Simulation summary

We ran rev-vdW-DF2 on substitutional As at a site 3.1 Å below the W(100) surface (remark: this method missed its lab check on pure metals) and found that its substitution energy (As taken from gaseous AsH3 minus 3/2 H2, W returned to solid W) is 0.70 eV and its segregation energy (from the like site 4.6 Å deep, negative if this site is favored) is -0.56 eV.

We ran CCSD(T)//ωB97X-D3(BJ) on electron-impact ion-pair formation from gas-phase CF<sub>3</sub>Br giving CF<sub>2</sub>Br⁺ and F⁻ (remark: not checked against measurements) and found that its thermochemical threshold energy at 0 K is 10.22 eV.

We ran rev-vdW-DF2 on the reaction MoO2(NH)Cl* → MoO2Cl* + NH* on Mo/N-terminated β-Mo2N(001) and found that its Mo-N distance in the transition state (breaking bond) is 2.90 Å, its magnitude of the transition state's imaginary frequency (rigid slab) is 210 cm-1, its net Bader charge on the adsorbate in the transition state is -1.82 e and its zero-point correction to the forward barrier is -0.04 eV.

When an N atom (in C3CoNO4; bonded to O and Co, and to Si of the surface) of reacted Co(CO)3(NO) (inserted into a surface Si-Si bond) on (2×1)-reconstructed Si(100) surface with each dimer atom capped by one H (at a coverage of 0.85/nm²) is calculated with r2SCAN on r2SCAN+rVV10 geometries (remark: other products may be lower; less sure, as electrons probably drifted into a level that the hole pulls down), the Bader charge of N (with the core hole, counting its charge) is -0.83 e and the adsorbate's gain of Bader electrons with the core hole (which overstates the charge transfer) is 0.34.

We ran scalar-relativistic r2SCAN on an isolated system of one neutral manganese atom and one neutral selenium atom (lowest electronic state found, unrestricted calculation) and found that its net number of unpaired spins (1.2 Å apart) is 5, its net number of unpaired spins (1.3 Å apart) is 5, its net number of unpaired spins (1.4 Å apart) is 5, its net number of unpaired spins (1.5 Å apart) is 5, its net number of unpaired spins (1.6 Å apart) is 5 and its net number of unpaired spins (1.8 Å apart) is 5.

When oxygen vacancy in amorphous In–Zn–O (In:Zn = 1:5) (S5 (150-atom structural model)) is calculated with HISS (remark: a learned potential made the glass; not checked against measurements; the highest saddle's energy is only estimated), the long-range migration barrier from the deepest site (charge +2) is 1.61 eV.

We ran transition-state theory on r2SCAN+rVV10 on the reaction O-H* + MoCp2H2 → O-MoH(C5H5)2* + H2 (MoCp2H2 = bis(cyclopentadienyl)dihydridomolybdenum) on β-Si3N4(0001) with 6.0 OH and 6.0 NH per nm² (1.50 nm² cell, gas at 10 Pa) (remark: this method missed its lab check on sticking probabilities; the slab has a lower form; with estimated vibrations) and found that its log10 of the net rate per site in s⁻¹, ignoring competing reactions (150 °C) is -10.7, its log10 of the net rate per site in s⁻¹, ignoring competing reactions (250 °C) is -8.7, its log10 of the net rate per site in s⁻¹, ignoring competing reactions (350 °C) is -7.3 and its log10 of the net rate per site in s⁻¹, ignoring competing reactions (450 °C) is -6.2.

We ran PBEsol on GaPtZr (space group P-62m, No. 189) (after r2SCAN structural relaxation) and found that its ballistic conductance per area (across the (0001) plane) is 0.528 ×10¹⁵ S/m², its ballistic conductance per area (across the (10-10) plane) is 0.0722 ×10¹⁵ S/m², its ballistic conductance per area (across the (11-20) plane) is 0.0717 ×10¹⁵ S/m² and its ballistic conductance per area (across the (10-11) plane) is 0.456 ×10¹⁵ S/m².

When the reaction O-H* + InMe3 → O-InMe2* + CH4 (InMe3 = trimethylindium) at a full inhibitor layer of (dimethylamino)trimethylsilane (bound by SiMe3(NMe2) + H* → SiC3H9* + C2H7N; 2.8 per nm²), less one molecule per cell, on amorphous SiO2 with 4.1 OH per nm² (1.45 nm² cell, gas at 10 Pa) is calculated with transition-state theory on ωB97M-V//r2SCAN+rVV10 (remark: not checked against measurements; one patch of a glass that a learned potential made; the slab has a lower form; with estimated vibrations), the log10 of the net rate per site in s⁻¹, ignoring competing reactions (150 °C) is -2.7, the log10 of the net rate per site in s⁻¹, ignoring competing reactions (250 °C) is -2.6 and the log10 of the net rate per site in s⁻¹, ignoring competing reactions (350 °C) is -2.5.

When a Ga atom (bonded to 4 O; 3.28 Å from the defect) at interstitial H (charge -1; as H on metal; nearest metals Ga at 1.6 Å, In at 2.1 Å, Ga at 2.9 Å, Ga at 3.3 Å and Ga at 3.7 Å) in amorphous oxide with a metal composition of In:Ga:Zn = 2:1:1 is calculated with HSE06 on r2SCAN geometries (remark: such values missed their lab check; a learned potential made the glass; usually not the lowest form at this charge; includes a lasting rearrangement of the glass), the quadrupole coupling C_Q of ⁷¹Ga is 4.9 MHz.

We ran r2SCAN-D4//ωB97X-D3(BJ) on gaseous ZrCl4(NCMe) (name: (acetonitrile)tetrachlorozirconium) (remark: not checked against measurements) and found that its vertical ionization energy is 10.03 eV, its adiabatic ionization energy is 9.40 eV, its vertical electron affinity is 0.72 eV, its adiabatic electron affinity (the anion is in loosely held pieces) is 1.22 eV and its anion vertical detachment energy (the anion is in loosely held pieces) is 2.46 eV.

We ran scalar-relativistic ωB97M-V on an isolated pair of neutral As and Zr atoms (lowest electronic state found, relative to the separate atoms) (remark: not checked against measurements) and found that its interaction energy (0.3 Å apart) is 8395.2 eV, its interaction energy (0.35 Å apart) is 5668.4 eV, its interaction energy (0.4 Å apart) is 3919.4 eV, its interaction energy (0.45 Å apart) is 2812.4 eV, its interaction energy (0.5 Å apart) is 2087.5 eV and its interaction energy (0.6 Å apart) is 1117.4 eV.

When the reaction Al(CH3CH(CH2)CH3)2(iPr-amd)* → Al(CH3CH(CH2)CH3)2* + iPr-amd* on Al-terminated θ-CuAl2(001) (iPr-amd: N,N'-diisopropylacetamidinate) is calculated with harmonic transition-state theory on rev-vdW-DF2 (remark: this method missed its lab check on barriers), the log10 of the forward rate constant in s⁻¹ (200 °C) is 6.6, the log10 of the forward rate constant in s⁻¹ (300 °C) is 7.4, the log10 of the forward rate constant in s⁻¹ (400 °C) is 7.9, the log10 of the backward rate constant in s⁻¹ (300 °C, per site at unit coverages) is 4.5 and the log10 of the reaction probability per collision from the gas (300 °C) is -2.1.

When a full inhibitor layer of butylphosphonic acid (bound by BuPO3H2 → PC4H10O3* + H*) on clean C54-TiSi<sub>2</sub>(001) (A = 1.57 nm², θ = 3.8 molecules nm⁻²) is calculated with RPBE//r2SCAN+rVV10 (remark: r2SCAN+rVV10 missed its lab check on layers' densities and losses; sensitive to the site; the slab has a lower form), the mean reaction energy per molecule is -1.20 eV and the reaction energy of putting back the most weakly held molecule is 0.35 eV.

We ran PBEsol + SOC + Landauer transport on P-decorated Σ5 (210)[001] symmetric tilt GB in face-centred cubic Ir (substituted for Ir, areal solute concentration 3.03 atoms/nm²) (remark: the same calculation in r2SCAN missed its lab check on pure metals' clean boundaries; may not be converged) and found that its specific resistance added to the clean boundary's is 0.221 fΩ m², its specific resistance is 0.718 fΩ m², its mean electron reflection probability is 58.4 % and its Landauer conductance per area is 0.8140 ×10¹⁵ S/m².

When an O atom (bonded to 2 In, 1 Ga and 1 Zn; 3.16 Å from the defect) at an O vacancy (charge 0; the missing O was bonded to 3 In and 1 Ga; nearest metals In at 1.9 Å, In at 2.0 Å, In at 2.5 Å, Ga at 2.5 Å and Ga at 2.9 Å) in amorphous InGaZnO4 is calculated with r2SCAN (remark: not checked against measurements; a learned potential made the glass; with the core hole its sign may differ), the initial-state O 1s binding-energy shift (relative to its element's mean in the defect-free film) is 0.69 eV and the initial-state O 1s binding-energy shift (relative to the same atom without the defect) is 0.16 eV.

When B at the coincidence interface of Ru(0001) with β-Si3N4(0001) (most stable interstitial site, one solute atom per 1.58 nm², matched at 25:3 surface cells, rotated by 30°, Si3N4 strained by 2.6% and 2.6%) is calculated with r2SCAN (remark: not checked against measurements; an idealized interface, with no sites tried inside the Si3N4), the segregation energy from an interstitial site in bulk Ru (negative if bound) is -1.84 eV.

When Ni-doped polar orthorhombic HfO<sub>2</sub> (Pca2₁) with Ni on 9.38% of cation sites and charge-compensating vacancies on 4.69% of O sites (zero stress, one Hf<sub>29</sub>Ni<sub>3</sub>O<sub>61</sub> special quasirandom structure (SQS)) is calculated with HSE06, the mean static permittivity (at fixed strain) is 20.7, the static permittivity along the long axis a (at fixed strain) is 17.9, the static permittivity along b (at fixed strain) is 21.5 and the static permittivity along the polar axis c (at fixed strain) is 22.6.

When the reaction 6 Pt(CH2CHCH2)2(g) + 5 SiH3N(CH3)2(g) → Pt6Si5(s) + 12 CH3CHCH2(g) + 4 HN(CH3)2(g) + CH3NCH2(g) is calculated with rev-vdW-DF2 (remark: this method missed its lab check, putting depositions too far uphill), the electronic reaction energy is -17.28 eV, the reaction free energy with each gas at 1 bar (200 °C) is -21.36 eV, the reaction free energy with each gas at 1 bar (300 °C) is -22.39 eV and the reaction free energy with each gas at 1 bar (400 °C) is -23.39 eV.

When an O atom (bonded to 2 Ga and 1 Zn at 1.82 to 1.97 Å) (the higher in coupling of 2 such) in amorphous oxide with a metal composition of In:Ga:Zn = 1:3:2 (undefected host, quenched structure no. 5) is calculated with r2SCAN (remark: such values missed their lab check; a learned potential made the glass), the quadrupole coupling C_Q of ¹⁷O is 5.99 MHz and the field-gradient asymmetry η is 0.53.

When dichlorobis(cyclopentadienyl)hafnium adsorbed on a full inhibitor layer of acetylacetone (enol) (bound by Hacac + OH* → C5H7O2* + H2O; 3.3 per nm²), less one molecule per cell, on non-crystalline HfO<sub>2</sub> with 6.7 surface OH groups per square nanometer (surface cell area 1.19 nm²) is calculated with transition-state theory on HSE06-D3(BJ)//r2SCAN+rVV10 (remark: not checked against measurements; one patch of a glass that a learned potential made; with estimated vibrations), the Arrhenius activation energy of molecular desorption (250 °C) is 0.65 eV, the log10 of the rate constant of molecular desorption in s⁻¹ (150 °C) is 9.9, the log10 of the rate constant of molecular desorption in s⁻¹ (250 °C) is 11.4 and the log10 of the rate constant of molecular desorption in s⁻¹ (350 °C) is 12.4.

When CH3CHC(O)CHCCHCHCH adsorbed on Ru(0001) is calculated with rev-vdW-DF2, the shortest bond from adsorbate C to surface Ru is 2.07 Å, the shortest bond from adsorbate O to surface Ru is 2.04 Å, the C-H bond length within the adsorbate is 1.15 Å, the longest C-C bond length within the adsorbate is 1.51 Å and the C-O bond length within the adsorbate is 1.32 Å.

When a 6-atom Ni cluster on Cu(100) (lowest form found, unreacted with the surface) is calculated with RPBE (remark: the same calculation in r2SCAN+rVV10 missed its lab check; a larger cell may hold a lower, longer shape), the energy to split into adsorbed clusters of 4 and 2 atoms is 0.85 eV.

When PtCaAs (space group I4<sub>1</sub>md, No. 109) (after r2SCAN structural relaxation) is calculated with r2SCAN + SOC, the product ρλ of resistivity and mean free path (constant mean free path, along a) is 19.6 ×10⁻¹⁶ Ω m², the product ρλ of resistivity and mean free path (constant mean free path, along c) is 45.9 ×10⁻¹⁶ Ω m² and the product ρλ of resistivity and mean free path (constant mean free path, from the conductivity's mean over directions) is 24.2 ×10⁻¹⁶ Ω m².